Calculated properties

PdAl4Si (R-3m), Ge substituting for Al (4-fold site), 1 in 16; N12 (remark: doubtful); ΔE_sub: 0.16 eV
rhombohedral Pt₃AuSb₈ (R3̄); OFR2; average DOS within approximately ±0.4 eV of the Fermi level: 0.307 states/eV per atom
monoclinic KNaZn₃O₄ (Cm), neutral Zn vacancy (site 3 of 3), supercell size: 27 atoms; r²SCAN; total magnetic moment per cell: 2 μB; largest atomic spin magnetic moment: 0.699 μB
trigonal ordered Ba₀.₇₅Sr₀.₂₅Mg₂ (P3m1), neutral Sr antisite on the Ba site (next to 1 Ba, 12 Mg and 3 Sr), relative to the pure elements, supercell of 36 atoms; PET-OMat-S (machine-learned potential); E_f: -0.02 eV